First-principles data

According to PBEsol, CoIr3W2 (R-3m, rhombohedral) (remark: not the ground state; doubtful: the cell and its end members may not have kept one structure) has a mixing enthalpy with respect to Fd-3m WCo2 and Fd-3m WIr2 of -94.00 meV/atom.